Calculations on the reaction O-H* + HfCp(NMe2)3 → O-Hf(C5H5)(NMe2)2* + HNMe2 (HfCp(NMe2)3 = (cyclopentadienyl)tris(dimethylamido)hafnium) at a full inhibitor layer of acetylacetone (enol) (bound by Hacac + OH* → C5H7O2* + H2O; 3.3 per nm²) on amorphous HfO2 with 6.7×10¹⁴ OH/cm² (1.19 nm² supercell) with rev-vdW-DF2//r2SCAN+rVV10 (remark: not checked against measurements; a higher saddle may lie on the way; a surface atom is drawn up, over an unknown barrier; an unconfirmed saddle; one patch of a glass that a learned potential made) yield a ΔETS (vs. separated reactants) of 1.60 eV, an activation barrier from the adsorbed state of 2.21 eV and a shift of the transition-state energy by the inhibitor, inhibited less uninhibited surface, each at its best site of 3.00 eV.
Calculations on an In atom (with a share of the trapped electrons; neighbours O at 2.16, 2.35, 2.35 and 2.64 Å; nearest metal Ga at 3.28 Å; 3.98 Å from the defect) at interstitial H (charge -1; as a hydroxyl; nearest metals In at 2.4 Å, Zn at 2.5 Å, Ga at 2.6 Å, Zn at 2.9 Å and In at 3.0 Å) in amorphous InGaZnO4 with r²SCAN (remark: not checked against measurements; a learned potential made the glass; the structure isn't a minimum in HSE06; it may ionize in a larger cell; metals trap two of the electrons, and in HSE06 such forms are almost never as stable as charge +1; without the cell's charged background, about 0.2 eV higher per unit of positive charge; with the core hole its sign may differ) yield an In 1s BE shift (initial state only) vs. mean In BE of the defect-free film of 0.11 eV and an In 1s binding energy shift in the initial-state approximation, relative to the same atom without the defect of 0.10 eV.
Calculations on a C atom (in C2H5O; bonded to 3 H and C) of reacted EtOH (split into C2H5O (on Ta) and H (on Ta)) on clean Ta(110) (at a coverage of 0.81/nm²) with r2SCAN+rVV10 (remark: other products may be lower) yield a r(C-H) of 1.09 angstrom, an interatomic distance between bonded C atoms of 1.50 angstrom and a z − z(top heavy atom of the adsorbate-free surface) of 3.5 angstrom.
With HSE06 (partly with r2SCAN force constants) + T-matrix and Boltzmann transport, we obtain for the B_P defect in zinc-blende AlP [F-43m, #216] (defects of charge -2 at 1 × 10²⁰ cm⁻³, no scattering by free electrons or holes) (remark: the same calculation in r2SCAN missed its lab check on dopants that give free carriers; the defect's scattering is probably a little low) a phonon thermal conductivity at 300 K with defect-induced force-constant changes but no mass difference of 88.7 W/mK.
With r2SCAN+rVV10, we obtain for the reaction N-AlMe2* + H → N-AlMe(CH2)* + H2 (hydrogen abstraction by a radical; following N-H* + AlMe3 → N-AlMe2* + CH4; the grafted Al is bonded to one N and one NH2 of the surface) on (10-10) face of AlN with all outermost Al singly NH2-terminated and all outermost N singly H-terminated (0.93 nm² supercell) (remark: no other adsorption site was searched) a ΔE_ZPE for reactant adsorption before reaction of 0.01 eV.
Calculations on a metal with a share of the trapped electrons at interstitial H (charge -1; with two electrons trapped on metals) in indium zinc oxide (amorphous, 5 In per 1 Zn) with HSE06 ΔSCF on r2SCAN geometries (remark: not checked against measurements; a learned potential made the glass; without the cell's charged background, about 0.2 eV higher per unit of positive charge; most sites may ionize in a larger cell; most sites include a lasting rearrangement of the glass; most sites are probably less stable than at charge +1) yield an In 3d XPS binding-energy shift from the element's average in the defect-free film (mean over 13 In-occupied sites) of -0.45 eV, a lowest In 3d binding energy shift among 13 In sites with respect to the In average in the defect-free film of -0.80 eV, a shift in In 3d core-electron binding energy (ΔCEBE) from the In average of the film without defects, maximum of 13 indium sites of -0.12 eV, an In 3d XPS binding-energy shift from the element's average in the defect-free film (mean over the 4 sites 3-fold coordinated by O) of -0.38 eV, an In 3d XPS binding-energy shift from the element's average in the defect-free film (mean over the 3 sites 4-fold coordinated by O) of -0.58 eV and an In 3d XPS binding-energy shift from the element's average in the defect-free film (mean over the 6 sites 5-fold coordinated by O) of -0.43 eV.
With LDA, we obtain for orthorhombic Pca2₁ HfO2 with Ce on 12.5% of cation sites, the dopants ordered in consecutive neighbouring cation planes perpendicular to the polar phase's a axis (at zero stress, Hf28Ce4O64 supercell without domain walls, tensor axes: 1 long axis, 3 along P (P = 0 in fluorite)) (remark: not checked against measurements) a C44 of 91 GPa, a C55 of 92 GPa and a C66 of 128 GPa.
With rev-vdW-DF2//r2SCAN+rVV10, we obtain for the reaction Al(CO)* + 3 F* → Al vacancy + AlF3(CO)(g) at a top Al atom (originally bonded to 4 F and 2 O) on amorphous AlOF (rebuilt surface, 1.39 nm² simulation cell) (remark: not checked against measurements; a state may be metastable; one site of one small amorphous model) an etch product desorption energy of 4.01 eV.
Calculations on N on O's site in amorphous In-Ga-Zn oxide (In:Ga:Zn = 3:2:1) (at an O site originally bonded to Ga at 1.85 Å, Ga at 1.97 Å, In at 2.25 Å, In at 2.63 Å, Fermi level at the conduction band minimum, against ½N2 and ½O2) with r²SCAN (remark: a learned potential made the glass; not checked against measurements, and a related check on crystals missed; one site in one model; includes a lasting rearrangement of the glass) yield a defect formation energy, q = -1 of 3.51 eV.
Calculations on a surface Ti atom (bonded to 5 N, and to O of the adsorbate; 0.1 Å below the adsorbate-free surface's top heavy atom) beside intact adsorbed SiMe3(OEt) on clean TiN(100) surface (at a coverage of 0.86/nm²) with r2SCAN on r2SCAN+rVV10 geometries yield a Bader atomic charge q(Ti) in the electronic ground state of 1.86 e and a Bader charge of Ti with the core hole (hole charge included) of 1.49 e.
Calculations on off-center substitutional Ca at the Si site in rhombohedral calcium silicide (CaSi2) [R-3m, #166] (6c silicon site, first neighbor another silicon atom 2.38 Å away) with PBEsol + defect scattering theory (remark: not checked against measurements; a host atom left its site as it relaxed) yield a direction-averaged residual resistivity per atomic percent in the dilute limit of 77.6 μΩ cm per at.%.
Calculations on S at the Σ19(331)[1-10] STGB in fcc Cu (area per solute atom of 1.11 nm²) with r²SCAN (remark: only its sign was checked against measurements) yield a Rice-Wang change in work of separation per solute atom, solute at its most stable site on either fracture surface (negative if embrittling) of -1.86 eV and a ΔW_sep (solute at its lowest-energy fracture-surface site) of -0.27 J/m^2.